Calculated properties

LuScGe2O7 (No. 5), at the lattice parameters of LaScGe2O7 / r²SCAN50 / calculated minimum direct band gap: 8.877 eV
Cs2NaIrCl6 (Fm-3m), +0.8% uniaxial strain along [110] / DFT (LDA) / calculated minimum direct band gap: 1.266 eV
Te4Sb3AsCl4 (No. 8), ε_biax = -3% in the (001) plane / DD-RSH-CAM / calculated minimum direct band gap: 1.381 eV
Mg2AlIn3O8 (No. 166) / DFT-r2SCAN / calculated minimum direct band gap: 2.834 eV
half-Heusler NaMgP / DFT-HSE06 / calculated minimum direct band gap: 2.370 eV
BaPbS2 (Pm) / MN15-L / calculated minimum direct band gap: 1.571 eV
Ba2Cd4P2SbAs (No. 107) / DD-PBE0 / calculated minimum direct band gap: 0.790 eV
NaSbSe2 (No. 166) / BLYP+U / calculated minimum direct band gap: 0.949 eV; vs experimental value: NaSbSe2 (Fm-3m): band gap = 1.3 eV (298 K, approximate)